First-principles data

At the LDA level, cadmium sulfide (P63mc, hexagonal) shows an electron effective mass m* of 0.10 m_0. As measured, CdS (phase not stated) has an electron mass of 0.2 m_e (isotropic).

According to rev-vdW-DF2, CuCN (R3m) has an electron effective mass m* of 0.57 m_0.

At the PBEsol level, Cd5BeS3Te3 (Cm) shows an electron effective mass m* of 0.11 m_0.

At the r²SCAN+D3(BJ) level, SiBr4 (I-43m) (at 2 GPa) (remark: doubtful: two programs disagree under rev-vdW-DF2) shows an electron effective mass m* of 1.07 m_0.

At the HSE06 level, Rb2GeClBr5 (I4mm, tetragonal) (constrained to the Cs2GeClBr5 lattice) shows an electron effective mass m* of 0.52 m_0.

At the rSCAN level, MgBe3Se4 (P-43m, cubic) (ε_biax = -1.5% in the (001) plane) shows an electron effective mass m* of 0.41 m_0.

According to HSEsol, GaAl4BSb6 (P3m1, trigonal) (remark: doubtful: the gap is so narrow that the bands may be inverted) has an electron effective mass m* of 0.08 m_0.

According to WC, Ba3MgTa2S9 (P-3m1, trigonal) (remark: doubtful: the gap is so narrow that the bands may be inverted) has an electron effective mass m* of 0.24 m_0.

According to r²SCAN+D3(BJ), KrF3 (P21/c, monoclinic) (remark: doubtful) has an electron effective mass m* of 3.21 m_0.

At the HSE06+D3 level, NaTlBr2Cl2 (Cm, monoclinic) shows an electron effective mass m* of 0.50 m_0.

According to HSE06, potassium tantalate (Pm-3m, cubic) has an electron effective mass m* of 0.41 m_0. In the lab, it shows an electron mass of 0.8 m_e (perovskite, density-of-states, Seebeck coefficient).

According to rVV10, C4H4S2 (P21) (remark: doubtful) has an electron effective mass m* of 4.35 m_0.

According to HSE06, La2ScAlO6 (P-6m2, hexagonal) has an electron effective mass m* of 0.55 m_0.

According to MS2, trigonal Se (P3121) (+4.5% uniaxial strain along [11-20], other dimensions held) has an electron effective mass m* of 0.27 m_0.

According to r2SCAN, ordered GaP0.875Sb0.125 (I-42m, tetragonal) (ε_biax = -0.8% in the (001) plane) has an electron effective mass m* of 0.35 m_0.

According to PBEsol, BaLiBi (P63/mmc, hexagonal) (+5.4% [0001]/[1-100] shear strain) (remark: doubtful) has an electron effective mass m* of 0.31 m_0.

According to r2SCAN, CaP2O4 (I4/mmm) has an electron effective mass m* of 0.33 m_0.

At the PBEsol level, Sr2TaNbN2O4 (P4cc, tetragonal) (P = 5 GPa) shows an electron effective mass m* of 0.52 m_0.

At the r2SCAN level, Hf2RuPdBi2 (I-42d, tetragonal) shows an electron effective mass m* of 0.11 m_0.

At the PBEsol level, K2SrZn2Se3S (P-1, triclinic) (remark: doubtful: it relaxed to a cell whose proportions differ from the given one's by over 8%) shows an electron effective mass m* of 0.22 m_0.

At the r2SCAN level, Sn2ZnO2Cl2 (C2/m, monoclinic) shows an electron effective mass m* of 0.49 m_0.

At the PBEsol level, KGaBr6 (P1) (-2% uniaxial strain along [001]) (remark: doubtful) shows an electron effective mass m* of 1.96 m_0.

According to PBEsol, WTeO6 (Cmmm, orthorhombic) (ε_biax = -0.8% in the (100) plane) has an electron effective mass m* of 0.40 m_0.

At the HSE06 level, Bi2Ge2O7 (Fd-3m) (+2.4% uniaxial strain along [001]) shows an electron effective mass m* of 0.54 m_0.